Q: What does r2SCAN+U and HSE06 give for Na₂MnF₅ (space group #14)?
A: The highest polar LO phonon frequency is 669 cm⁻¹.

Task: estimate the r2SCAN+U and HSE06 result for perovskite gadolinium chromite.
Answer: highest polar LO phonon frequency 713 cm⁻¹